[r2SCAN] amorphous In-Ga-Zn oxide (In:Ga:Zn = 4:2:3), Ga atom (bonded to 4 O; 3.04 Å from the defect) at an O vacancy with one H 2.2 Å away (charge -1; as H on metal; the missing O was bonded to 1 In, 1 Ga and 2 Zn; the metals nearest to the vacant site are Zn at 1.4 Å, Ga at 1.5 Å, Zn at 2.0 Å, In at 2.4 Å and Zn at 3.4 Å) (remark: not checked against measurements; a learned potential made the glass; it may ionize in a larger cell; metals trap two of the electrons, and in HSE06 such forms are almost never as stable as charge +1; without the cell's charged background, about 0.2 eV higher per unit of positive charge; with the core hole its sign may differ): initial-state Ga 1s core-level binding energy shift relative to the Ga average in the defect-free film = 0.30 eV, initial-state contribution to the Ga 1s binding energy shift, referenced to the same atom with no defect present = 0.13 eV
[r²SCAN+rVV10] β-Si3N4(10-10) with surface densities of 4.5 nm⁻² for NH2 and 4.5 nm⁻² for NH, band of the Si-N stretch of NH2 bonded to Hf and Si (mixed with the wag of NH2 bonded to Si; 2 modes per cell) at the reacting site after the step N-H* + Hf(NMe2)4 → N-Hf(NMe2)3* + HNMe2, cell covering 1.3 square nanometres (remark: not checked against measurements; the product may have lower forms): out-of-plane IR intensity per cell = 46 km/mol